PBE+rVV10L gives C in R-3m, #166 a lowest zone-center optical phonon frequency (negative if imaginary) of 10.29 1/cm.
MACE-MPA-0 (machine-learned potential) predicts that Na2BiSbO6 in R3 (+1% biaxial strain in the (0001) plane) has an average volume per atom of 14 A^3/atom.
DFT (r2SCAN) predicts that Pb2SnTiO6 in P4mm, #99 (remark: doubtful: it includes the strain energy of another functional's geometry) has a formation energy of -2.1 eV atom⁻¹.
DFT-PBEsol gives cubic PbHfO3 (remark: doubtful: it includes the strain energy of another functional's geometry) a formation energy of -2.7 eV atom⁻¹.